compound; symmetry; case; method; remark; result
elementary step HCN* → CN* + H* at the Si/Ti-terminated (0001) surface of Ti5Si3; -; -; RPBE//rev-vdW-DF2; "not checked against measurements; its magnetic state may differ from rev-vdW-DF2's; the program warned about an electronic state"; ΔrE for separately adsorbed species -0.03 eV
La,Ge-codoped t-ZrO2 (P42/nmc) with 6.25% La and 3.12% Ge on the cation sublattice and 1.56% of O sites vacant for charge compensation; -; stress-free, one quasi-random Zr29La2GeO63 cell; r2SCAN+rVV10; -; volume per cation 34.16 Å³
Si(100)-(2×1):H,OH (one of each per dimer, OH at the same end of every dimer in a row); -; band of the O-H stretch of OH bonded to Si (4 modes per cell), 1.2 nm² cell; DFT (PBEsol); -; d_avg of the bonds involved in the stretching mode 0.974 Å
SiClI adsorbed on Si-terminated C49-TiSi2(021) (axes a < c < b); -; -; RPBE//rev-vdW-DF2; the same calculation in rev-vdW-DF2 missed its lab check; formation energy relative to HCl(g), SiH4(g), HI(g) and H2(g) -1.56 eV
adsorbate-free Ru(0001); -; "surface Ru atom (bonded to 9 Ru, and to 2 C of the adsorbate; 0.1 Å above the adsorbate-free surface's top heavy atom) beside intact adsorbed RuCpEt(CO)2, coverage 0.99 per nm²"; r2SCAN ΔSCF on r2SCAN+rVV10 geometries; "its lab check passed, but had no case like this; at best metastable, as a reacted form is lower"; "Ru 3d5/2 binding energy (referenced to the Fermi level, calibrated to one measured line) 279.64 eV; Ru 3d5/2 BE shift from the substrate signal -0.35 eV; initial-state contribution to the Ru 3d5/2 core-level shift relative to the substrate peak -0.28 eV; final-state relaxation term in BE(Ru 3d5/2) − BE(substrate Ru 3d5/2) -0.07 eV"
gas-phase dissociation SiMe2(OSiH3)⁺ → SiMe2 + SiH3O⁺ (rearranged); -; -; ωB97M-V//ωB97X-D3(BJ); not checked against measurements; dissociation energy D_0 4.60 eV
AbA/CaC/AcA/CaC-stacked 4-layer MoSe2; -; sites lettered from the bottom, anions in capitals; DFT-LDA; not checked against measurements; theoretical Eg 0.84 eV
hydroxylated α-Al2O3(1-102) (4.1 terminal OH/nm², 4.1 bridging OH/nm²); -; "surface O atom (bonded to H and Al, and to Hf of the adsorbate; 0.1 Å above the adsorbate-free surface's top heavy atom; one of 2 alike) beside the adsorbed product of the step O-H* + HfCl4 → O-HfCl3* + HCl, coverage 0.82 per nm²"; r2SCAN on r2SCAN+rVV10 geometries; the product may have lower forms; "Bader charge on O in the ground state -1.42 e; Bader charge on O in the core-hole state, including the charge of the hole -0.89 e; peak-to-peak variation of the initial-state oxygen 1s shift among like atoms 0.23 eV"
WC; No. 187; WC-type structure, in shear on (10-10) along [-12-10], other stresses relaxed; r2SCAN meta-GGA; this method missed its lab check; "ideal shear strength (ISS) taken as the first peak in true stress 44.7 GPa; τ_ideal/G 0.181"
amorphous InGaZnO_x (In/Ga/Zn molar ratio 2/1/1); -; "O atom (bonded to 1 In, 1 Ga and 1 Zn; 3.34 Å from the defect) at interstitial H (charge +1; as a hydroxyl; nearest metals Zn at 2.3 Å, Ga at 2.4 Å, Zn at 2.9 Å, Zn at 3.0 Å and In at 3.0 Å)"; LAK on r2SCAN geometries; "such values missed their lab check; a learned potential made the glass; the structure isn't a minimum in HSE06"; NQCC C_Q for ¹⁷O 4.97 MHz
gas-phase dissociative ionization e⁻ + ZnMe(OAc) → ZnMe⁺ + OAc + 2 e⁻; -; -; PBE0-D3(BJ)//ωB97X-D3(BJ); not checked against measurements; 0 K thermochemical threshold energy 11.62 eV
stack of α-In2Se3-type In2S3 (fourfold side up), α-In2Se3-type In2S3 (fourfold side down) and α-In2Se3-type In2S3 (fourfold side down) (bottom to top) in AcBbA BcCaB CaAbC stacking; -; sites lettered from the bottom, anions in capitals; DFT-LDA; not checked against measurements; lattice parameter fixed to that of the isolated monolayer 3.824 Å